Computed values

Ti2Zr4B3C in C2
functional: WC
volume: 15 Å³/atom

SrNi2In3 in P6/mmm
functional: PET-OMat-S (machine-learned potential)
remark: without LO-TO splitting
highest zone-center phonon frequency: 212 cm-1

Zr4Ti2O3 in C2/m
functional: PBEsol
bulk modulus: 176 GPa

Ti2CN4 in P-3m1
functional: BEEF-vdW
hole mass (harmonic mean over directions): 1.776 m_e